crystal, space group, system, theory, remark, result
monoclinic HfO2, P21/c, "Br on O's site, on the 4e site with 3 Hf + 1 O neighbours at a mean 2.19 Å", HSE06, this method missed its lab check on levels, "PL FWHM (300 K, hole capture, initial charge 0) 0.60 eV"
tetragonal BaTiO3, P4mm, "Cl on O's site, on the 1b site with 2 Ti neighbours at a mean 2.05 Å", DD-RSH-CAM, the perfect host is probably unstable at 0 K; this method missed its lab check on levels, "PL FWHM (300 K, hole capture, initial charge 0) 0.66 eV"
cubic ZnSe, -, substitutional Au on the Zn site (Au_Zn), DD-RSH-CAM, a charge may not be stable; this method missed its lab check on levels, emission linewidth at 300 K for electron capture by the 0 charge state 0.27 eV
wurtzite GaN, P63mc, Ru on Ga's site, DD-RSH-CAM, a lower state may be missing; a charge may not be stable, "PL FWHM (300 K, hole capture, initial charge 0) 0.55 eV"
monoclinic ZrO2, -, substitutional Fe on the Zr site (Fe_Zr), HSE06, this method missed its lab check on levels, "PL FWHM (300 K, hole capture, initial charge -2) 0.65 eV"
MgO, Fm-3m, Rh on Mg's site, HSE06, -, "PL FWHM (300 K, hole capture, initial charge 0) 0.82 eV"
cubic SrTiO3, Pm-3m, interstitial Co, HSE06, a lower state may be missing; this method missed its lab check on levels, emission linewidth at 300 K for electron capture by the +3 charge state 0.68 eV
zinc-blende GeSi, -, Gd on Ge's site, DD-RSH-CAM, not converged with the cell's size; a charge may not be stable; this method missed its lab check on levels, emission linewidth at 300 K for electron capture by the 0 charge state 0.27 eV
Si2ON2, Cmc21, As on N's site, DD-RSH-CAM, -, emission linewidth at 300 K for electron capture by the +1 charge state 0.71 eV
4H-SiC, -, Ta interstitial (Ta_i), DD-RSH-CAM, a lower state may be missing; this method missed its lab check on levels, "PL FWHM (300 K, hole capture, initial charge +1) 0.41 eV"
beta-Ga2O3, -, "substitutional Nb on the Ga site (Nb_Ga), on the 4i site with 6 O neighbours at a mean 2.00 Å", DD-RSH-CAM, a lower state may be missing, "PL FWHM (300 K, hole capture, initial charge +1) 0.74 eV"
YAl3N4, #8, "substitutional Co on the Al site (Co_Al), an ordered alloy, on the 2a site with 4 N neighbours at a mean 1.96 Å", DD-RSH-CAM, this method missed its lab check on levels, emission linewidth at 300 K for electron capture by the 0 charge state 0.62 eV
tetragonal rutile SnO2, -, substitutional Ga on the Sn site (Ga_Sn), DD-RSH-CAM, this method missed its lab check on levels, emission linewidth at 300 K for electron capture by the 0 charge state 0.74 eV
hexagonal La2O3, P-3m1, interstitial Ag, HSE06, a lower state may be missing; this method missed its lab check on levels, emission linewidth at 300 K for electron capture by the +2 charge state 0.64 eV
Ge4Se3S, #2, "substitutional Zr on the Ge site (Zr_Ge), an ordered alloy, on the 2i site with 1 S + 2 Se neighbours at a mean 2.53 Å", DD-RSH-CAM, a lower state may be missing, emission linewidth at 300 K for electron capture by the +2 charge state 0.24 eV
wurtzite CdS, P63mc, Zr on Cd's site, DD-RSH-CAM, -, "PL FWHM (300 K, hole capture, initial charge +1) 0.38 eV"